Simulation summary

With GGA-PBEsol, we obtain for IrPbCsH₆ (P3m1) an elastic stiffness coefficient c33 of 26.64 GPa, an elastic stiffness coefficient c44 of 7.29 GPa, a Poisson's ratio (Hill) of 0.277, a longitudinal sound velocity v_l (polycrystalline) of 2.291 km s⁻¹, a v_t (polycrystal) of 1.272 km s⁻¹ and a Θ_D (elastic) of 170.9 K. With GGA-PBEsol, we obtain for CuTi₂B₂ (P4/mbm) an elastic stiffness coefficient c33 of 288.7 GPa, an elastic stiffness coefficient c44 of 205.5 GPa, a Poisson's ratio (Hill) of 0.249, a longitudinal sound velocity v_l (polycrystalline) of 8.089 km s⁻¹, a v_t (polycrystal) of 4.673 km s⁻¹ and a Θ_D (elastic) of 705.1 K. With GGA-PBEsol, we obtain for Zr4InSiC2 (P-6m2) an elastic stiffness coefficient c33 of 255.4 GPa, an elastic stiffness coefficient c44 of 96.89 GPa, a Poisson's ratio (Hill) of 0.230, a longitudinal sound velocity v_l (polycrystalline) of 6.392 km s⁻¹, a v_t (polycrystal) of 3.785 km s⁻¹ and a Θ_D (elastic) of 486.9 K. Calculations on ordered Ta₀.₅Nb₀.₅Ru₂Rh (P4/mmm) with GGA-PBEsol yield an elastic stiffness coefficient c33 of 414.1 GPa, an elastic stiffness coefficient c44 of 211.0 GPa, a Poisson's ratio (Hill) of 0.283, a longitudinal sound velocity v_l (polycrystalline) of 6.221 km s⁻¹, a v_t (polycrystal) of 3.423 km s⁻¹ and a Θ_D (elastic) of 468.4 K. With BEEF-vdW, we obtain for Al₃N₂P (P3m1) an elastic stiffness coefficient c33 of 316.5 GPa, an elastic stiffness coefficient c44 of 59.66 GPa, a Poisson's ratio (Hill) of 0.269, a calculated Vickers hardness (empirical relation) of 10.34 GPa, a longitudinal sound velocity v_l (polycrystalline) of 8.696 km s⁻¹ and a v_t (polycrystal) of 4.892 km s⁻¹. With GGA-PBEsol, we obtain for B₂PSb (I-42d) an elastic stiffness coefficient c33 of 252.3 GPa, an elastic stiffness coefficient c44 of 141.9 GPa, a Poisson's ratio (Hill) of 0.161, a calculated Vickers hardness (empirical relation) of 17.89 GPa, a longitudinal sound velocity v_l (polycrystalline) of 7.625 km s⁻¹ and a v_t (polycrystal) of 4.845 km s⁻¹. With GGA-PBEsol, we obtain for ZnHgS2 (P3m1) an elastic stiffness coefficient c33 of 129.5 GPa, an elastic stiffness coefficient c44 of 18.90 GPa, a Poisson's ratio (Hill) of 0.353, a longitudinal sound velocity v_l (polycrystalline) of 3.932 km s⁻¹, a v_t (polycrystal) of 1.875 km s⁻¹ and a Θ_D (elastic) of 223.3 K. With GGA-PBEsol, we obtain for Y3ScC2 (R-3m) an elastic stiffness coefficient c33 of 101.8 GPa, an elastic stiffness coefficient c44 of 12.10 GPa, a maximum phonon frequency at Γ (simulation cell) of 517.9 cm⁻¹, an alloy formation enthalpy from the R-3m parent compounds Y₂C and Sc₂C of 16.28 meV per atom, a Poisson's ratio (Hill) of 0.307 and a longitudinal sound velocity v_l (polycrystalline) of 4.841 km s⁻¹. Calculations on Co₂LiIO₆ (R3) with GGA-PBEsol yield an elastic stiffness coefficient c33 of 186.2 GPa, an elastic stiffness coefficient c44 of 92.34 GPa, a Poisson's ratio (Hill) of 0.276, a longitudinal sound velocity v_l (polycrystalline) of 6.532 km s⁻¹, a v_t (polycrystal) of 3.636 km s⁻¹ and a Θ_D (elastic) of 565.8 K. Calculations on RhZrMg (P4/nmm) with GGA-PBEsol yield an elastic stiffness coefficient c33 of 98.63 GPa, an elastic stiffness coefficient c44 of 67.64 GPa, a free-carrier plasma energy averaged over all directions of 3.588 eV, a Drude ħω_p (ab-plane component) of 3.986 eV, a ħω_p,c of 2.617 eV and a direction-averaged resistivity scaling figure of merit (ρ_0λ) of 16.52 10⁻¹⁶ Ω m². With GGA-PBEsol, we obtain for In₂YCsI₆ (R3) an elastic stiffness coefficient c33 of 12.49 GPa, an elastic stiffness coefficient c44 of 4.54 GPa, a maximum phonon frequency at Γ (simulation cell) of 154.8 cm⁻¹ and a Poisson's ratio (Hill) of 0.428. With GGA-PBEsol, we obtain for GaKSi (P-6m2) an elastic stiffness coefficient c33 of 47.14 GPa, an elastic stiffness coefficient c44 of 12.83 GPa, a Poisson's ratio (Hill) of 0.209, a longitudinal sound velocity v_l (polycrystalline) of 4.937 km s⁻¹, a v_t (polycrystal) of 2.996 km s⁻¹ and a Θ_D (elastic) of 330.5 K. Calculations on Zn₂Ag₂ZrSr (P-3m1) with GGA-PBEsol yield an elastic stiffness coefficient c33 of 80.41 GPa, an elastic stiffness coefficient c44 of 12.24 GPa, a free-carrier plasma energy averaged over all directions of 4.066 eV, a Drude ħω_p (ab-plane component) of 4.772 eV, a direction-averaged resistivity scaling figure of merit (ρ_0λ) of 14.90 10⁻¹⁶ Ω m² and a basal-plane resistivity scaling figure of merit (ρ_0λ) of 11.15 10⁻¹⁶ Ω m². With GGA-PBEsol, we obtain for ordered GeS₀.₃₇₅Se₀.₅Te₀.₁₂₅ (R3m) (remark: doubtful: it relaxed to a cell whose proportions differ from the given one's by over 8%) an elastic stiffness coefficient c33 of 55.78 GPa, an elastic stiffness coefficient c44 of 40.68 GPa, a Poisson's ratio (Hill) of 0.231, a longitudinal sound velocity v_l (polycrystalline) of 4.114 km s⁻¹, a v_t (polycrystal) of 2.433 km s⁻¹ and a Θ_D (elastic) of 289.0 K. With r²SCAN, we obtain for AuSrO₂ (P4/mmm) an elastic stiffness coefficient c33 of 134.8 GPa, an elastic stiffness coefficient c44 of 25.31 GPa, a Poisson's ratio (Hill) of 0.308, a longitudinal sound velocity v_l (polycrystalline) of 4.520 km s⁻¹, a v_t (polycrystal) of 2.383 km s⁻¹ and a Θ_D (elastic) of 320.4 K. Calculations on hexagonal Na₃Sb (P6₃/mmc) with GGA-PBEsol yield an elastic stiffness coefficient c33 of 49.93 GPa, an elastic stiffness coefficient c44 of 8.74 GPa, a Poisson's ratio (Hill) of 0.243, a longitudinal sound velocity v_l (polycrystalline) of 3.734 km s⁻¹, a v_t (polycrystal) of 2.177 km s⁻¹ and a Θ_D (elastic) of 234.7 K. Calculations on AgPt₃Ca₂ (R-3m) with HSE yield an elastic stiffness coefficient c33 of 176.8 GPa, an elastic stiffness coefficient c44 of 38.13 GPa, a Poisson's ratio (Hill) of 0.319, a longitudinal sound velocity v_l (polycrystalline) of 4.037 km s⁻¹, a v_t (polycrystal) of 2.083 km s⁻¹ and a Θ_D (elastic) of 258.3 K. With GGA-PBEsol, we obtain for Ni2AlSi2 (P-3m1) an elastic stiffness coefficient c33 of 320.9 GPa, an elastic stiffness coefficient c44 of 49.19 GPa, a Poisson's ratio (Hill) of 0.341, a longitudinal sound velocity v_l (polycrystalline) of 6.788 km s⁻¹, a v_t (polycrystal) of 3.331 km s⁻¹ and a Θ_D (elastic) of 479.8 K. With GGA-PBEsol, we obtain for Ga₃B₂Bi₅ (I-4m2) an elastic stiffness coefficient c33 of 79.43 GPa, an elastic stiffness coefficient c44 of 31.83 GPa, a Poisson's ratio (Hill) of 0.295, a longitudinal sound velocity v_l (polycrystalline) of 3.303 km s⁻¹, a v_t (polycrystal) of 1.780 km s⁻¹ and a Θ_D (elastic) of 197.4 K. Calculations on B₃N₂P (I-4m2) with GFN1-xTB (tight binding) yield an elastic stiffness coefficient c33 of 535.2 GPa, an elastic stiffness coefficient c44 of 264.2 GPa, a Poisson's ratio (Hill) of 0.173, a calculated Vickers hardness (empirical relation) of 34.92 GPa, a longitudinal sound velocity v_l (polycrystalline) of 13.43 km s⁻¹ and a v_t (polycrystal) of 8.442 km s⁻¹. Calculations on NbHf₂C₃ (P-3m1) with GGA-PBEsol yield an elastic stiffness coefficient c33 of 516.8 GPa, an elastic stiffness coefficient c44 of 222.7 GPa, a Poisson's ratio (Hill) of 0.199, a longitudinal sound velocity v_l (polycrystalline) of 6.923 km s⁻¹, a v_t (polycrystal) of 4.242 km s⁻¹ and a Θ_D (elastic) of 612.8 K. With GGA-PBEsol, we obtain for Nb₂HfC₂N (P3m1) an elastic stiffness coefficient c33 of 508.7 GPa, an elastic stiffness coefficient c44 of 224.7 GPa, a free-carrier plasma energy averaged over all directions of 5.881 eV, a Drude ħω_p (ab-plane component) of 6.199 eV, a ħω_p,c of 5.186 eV and a direction-averaged resistivity scaling figure of merit (ρ_0λ) of 10.30 10⁻¹⁶ Ω m². With HSE, we obtain for In₅RuY (P4/mmm) an elastic stiffness coefficient c33 of 130.8 GPa, an elastic stiffness coefficient c44 of 48.85 GPa, a Poisson's ratio (Hill) of 0.259, a longitudinal sound velocity v_l (polycrystalline) of 4.220 km s⁻¹, a v_t (polycrystal) of 2.405 km s⁻¹ and a Θ_D (elastic) of 280.7 K. With GGA-PBEsol, we obtain for Ru₄VSc₃ (P4/mmm) an elastic stiffness coefficient c33 of 301.7 GPa, an elastic stiffness coefficient c44 of 63.32 GPa, a Poisson's ratio (Hill) of 0.308, a longitudinal sound velocity v_l (polycrystalline) of 5.936 km s⁻¹, a v_t (polycrystal) of 3.125 km s⁻¹ and a Θ_D (elastic) of 420.5 K.